Calculated properties

Crystal; System; Method; Intrinsic atomic orbital charge on the central Ga [e]; Intrinsic atomic orbital charge on the leaving As [e]
TS2 for Ga–As bond cleavage in Ga(OH)2(H2O)-AsH2 (GaAs cluster model) by aqueous OH⁻; "1 further explicit water, etchant at 1 mol/L, hydrolysis; at this point: H transfer"; ωB97M-V/SMD//B3LYP-D4; 1.36; -0.46